[PBEsol+DMFT] D03 Fe3Ga, Mn substituting for Ga, site fraction 1/8: largest lasting moment of a d shell in the paramagnet = 2.943 μB, largest instantaneous moment of a d shell = 3.270 μB
[PBEsol+DMFT] Sc3CoPd2 (space group P4/mmm): largest lasting moment of a d shell in the paramagnet = 0.299 μB, largest instantaneous moment of a d shell = 1.438 μB
[PBEsol+DMFT] PdCo2Ge2 (space group P4/mbm): largest lasting moment of a d shell in the paramagnet = 0.164 μB, largest instantaneous moment of a d shell = 1.371 μB, mass enhancement of the quasiparticles = 1.365
[PBEsol+DMFT] NaNiAsO4 (space group P-1): largest lasting moment of a d shell in the paramagnet = 1.874 μB, largest instantaneous moment of a d shell = 1.908 μB
[PBEsol+DMFT] Ir2NiCu2Al5 (space group Amm2): largest lasting moment of a d shell in the paramagnet = 0.034 μB, largest instantaneous moment of a d shell = 0.932 μB
[PBEsol+DMFT] MoVPt2Se8 (space group P2): largest lasting moment of a d shell in the paramagnet = 0.962 μB, largest instantaneous moment of a d shell = 2.032 μB
[PBEsol+DMFT] Sc2MnS4 (space group C2/m), Cl substituting for S (4-fold site), site fraction 1/16: largest lasting moment of a d shell in the paramagnet = 4.759 μB, largest instantaneous moment of a d shell = 4.785 μB
[PBEsol+DMFT] MgMnP (space group P4/nmm), (100) slab, film 3.7 angstroms in thickness: largest lasting moment of a d shell in the paramagnet = 3.675 μB, largest instantaneous moment of a d shell = 3.778 μB
[PBEsol+DMFT] TiMoSiC3 (space group P3m1), B substituting for C (site 1 of 6), site fraction 1/18: largest lasting moment of a d shell in the paramagnet = 0.081 μB, largest instantaneous moment of a d shell = 1.743 μB
[PBEsol+DMFT] ZrMnGe2 (space group P4/nmm), Zn substituting for Mn, site fraction 1/8 (remark: doubtful: the result may owe much to the strain of another method's geometry): largest lasting moment of a d shell in the paramagnet = 3.083 μB, largest instantaneous moment of a d shell = 3.376 μB
[PBEsol+DMFT] MnCoO4 (space group Imma): largest lasting moment of a d shell in the paramagnet = 2.916 μB, largest instantaneous moment of a d shell = 3.137 μB
[PBEsol+DMFT] alpha-NiMoO4 (space group C2/m), Au substituting for Mo (site 2 of 2), 1 in 4: largest lasting moment of a d shell in the paramagnet = 1.808 μB, largest instantaneous moment of a d shell = 1.869 μB
[PBEsol+DMFT] ScAgV2O7 (space group C2), neutral O vacancy (site 1 of 4), 33-atom cell: largest lasting moment of a d shell in the paramagnet = 0.000 μB, largest instantaneous moment of a d shell = 1.529 μB
[PBEsol+DMFT] nickel tantalate (space group P4_2/mnm), (100) slab, film 4.7 angstroms in thickness: largest lasting moment of a d shell in the paramagnet = 1.883 μB, largest instantaneous moment of a d shell = 1.919 μB
[PBEsol+DMFT] CrCo (space group Pmma), (001) slab, film 4.3 angstroms in thickness: largest lasting moment of a d shell in the paramagnet = 1.740 μB, largest instantaneous moment of a d shell = 2.685 μB, mass enhancement of the quasiparticles = 2.835
[PBEsol+DMFT] MnFe4 (space group R-3m), (0001) slab, film 8.0 angstroms in thickness: largest lasting moment of a d shell in the paramagnet = 2.481 μB, largest instantaneous moment of a d shell = 2.930 μB